First-principles data

Formula; Symmetry; System; Functional; Remark; Result
monoclinic HfO2; P21/c; Ir on Hf's site; r2SCAN with HSE06 band edges; "the carriers may be the host's own; a charge may not be stable"; highest stable charge state 3 e
InGaZnO4 (amorphous, quench rate = 270 K/ps); -; "In atom (bonded to 6 O; 3.28 Å from the defect) at an O vacancy holding two H (charge +2; as one H on metal and a hydroxyl; the missing O was bonded to 1 In, 1 Ga and 2 Zn; nearest metals Ga at 1.8 Å, Zn at 2.1 Å, In at 2.3 Å, Zn at 2.5 Å and Zn at 3.3 Å)"; LAK on r2SCAN geometries; "such values missed their lab check, which had only other elements; a learned potential made the glass"; nuclear quadrupole interaction constant C_Q(¹¹⁵In) -146 MHz
4H-SiC; P63mc; Ge on Si's site, 4H polytype, hexagonal (h) Si site, neutral, 1e20 defects/cm³, averaged over directions; HSE06 (partly with r2SCAN force constants) + T-matrix and Boltzmann transport; the same calculation in r2SCAN missed its lab check; "κL (300 K, defect mass perturbation only) 243 W/mK; κ_lat at 300 K with the defect modeled as a pure force-constant perturbation 453 W/mK"
polar orthorhombic (Pca21) Hf0.5Zr0.5O2 with Y on 6.25% of the cation sites and compensating vacancies on 1.56% of the O sites; -; clamped to the polar phase's (111) plane at +1% biaxial strain, in its own lowest orientation, one quasi-random Hf15Zr15Y2O63 cell; HSE06 on r2SCAN+rVV10 geometries; not checked against measurements; "shift of the highest occupied level from its position in the polar Pca2_1 film, using anion alignment 0.00 eV; ΔE_CBM vs polar Pca21 film (anion alignment) 0.00 eV"
zinc-blende GeSi; -; Fe dopant on a Ge site, ordered cell, neutral defect; r2SCAN + T-matrix and Boltzmann transport; "this method missed its lab check; the real, disordered material conducts heat much less well"; "phonon thermal conductivity at 300 K and a defect density of 1 × 10¹⁷ cm⁻³ 128 W/mK; lattice component of the thermal conductivity at 300 K with 1 × 10¹⁸ defects per cm³ 127 W/mK; lattice thermal conductivity (LTC) with 1 × 10^19 defects/cm^3 at T = 300 K 120 W/mK; lattice thermal conductivity at 300 K for a defect concentration of 1 × 10²⁰ cm⁻³ 84.6 W/mK; kL (300 K, defect conc. 1e21 cm⁻³) 33.5 W/mK"
elementary step CH3N(C)CH2CH2N(CH2)CH3* → CH3N(C)CH2CH2N(CH)CH3* + H* at the Al/Ni-terminated (110) surface of NiAl; -; -; harmonic transition-state theory on rev-vdW-DF2; this method missed its lab check on barriers; "decadic logarithm of the forward rate coefficient in s⁻¹ at 200 °C 6.0; decadic logarithm of the forward rate coefficient in s⁻¹ at 300 °C 7.2; decadic logarithm of the forward rate coefficient in s⁻¹ at 400 °C 8.0; log10 of the reverse rate constant in s⁻¹ at 300 °C, per site at unit coverages 7.6"
SiCl3CH3 adsorbed on the (10-12) facet of TaSi2 with Si as the terminating layer; -; -; RPBE//rev-vdW-DF2; the same calculation in rev-vdW-DF2 missed its lab check; "adsorption energy (negative values indicate binding) 0.21 eV; formation energy with CH4(g), SiH4(g), HCl(g) and H2(g) as reference species -1.75 eV"
Hf0.5Zr0.5O2:(Ta,N) in the polar Pca2₁ phase, 3.12% cation-site Ta and 1.56% anion-site N; -; fully relaxed, one Zr16Hf15TaO63N SQS, uniform shift-across (SA) switching path through Pbcm, O passing through the cation planes; HSE06 on r2SCAN+rVV10 geometries; -; calculated bandgap energy (at the transition state) 5.1 eV
hydroxylated α-Al2O3(0001) with 15.3 bridging OH/nm²; -; "reaction O-H* + O-AlMe2* → (O)2AlMe* + CH4 (later ligand exchange; following O-H* + AlMe3 → O-AlMe2* + CH4; the grafted Al is bonded to one O and one OH of the surface), surface cell area 1.37 nm²"; transition-state theory on ωB97M-V//r2SCAN+rVV10; r2SCAN+rVV10 missed its lab check on barriers; "log10 k (k in s⁻¹) at 100 °C 2.7; log10 k (k in s⁻¹) at 200 °C 4.9; log10 k (k in s⁻¹) at 300 °C 6.3; log10 k (k in s⁻¹) at 400 °C 7.3"
cubic aluminum (Al); Fm-3m; relaxed [111] tensile loading at a fixed hydrostatic pressure of 4 GPa, with the pressurized crystal as the stress and strain reference; r2SCAN; "not checked against measurements; approximate; only a few wavevectors were tested"; "σ_true at first loss of stability (by phonon softening) 14.8 GPa; engineering strain at which the crystal first becomes unstable in tension 17.1 %"
amorphous Ga-Zn oxide (Ga:Zn = 2:1); -; hydroxyl's H at interstitial H (charge +1); HSE06 on r2SCAN geometries; "such values missed their lab check, which had only other elements; a learned potential made the glass; some sites include a lasting rearrangement of the glass"; "mean abs(C_Q) for ²H over 6 sites 0.187 MHz; smallest absolute ²H quadrupole coupling constant C_Q among 6 sites 0.107 MHz; maximum magnitude of the ²H quadrupolar coupling constant C_Q over 6 sites 0.242 MHz; ²H NQCC (C_Q) magnitude scatter (1σ, N = 6 sites) 0.050 MHz"
aqueous [Ce(HO2)2(H2O)5]⁺; -; "distorted tricapped trigonal prismatic, doublet, ligand bound by 2 O and 2 OH, protonated at coordinated O ×2; ligand, in any protonation state: peroxide"; ωB97M-V/SMD//B3LYP-D4 with no outer waters; -; "intrinsic atomic orbital partial charge on cerium 1.33 e; ⟨q_IAO(HO2)⟩ per ligand -0.53 e; mean net charge per inner-sphere water molecule in the intrinsic atomic orbital basis 0.15 e; net atomic charge of the most positive H from IAO population analysis 0.428 e; spin population at the Ce center 1.01"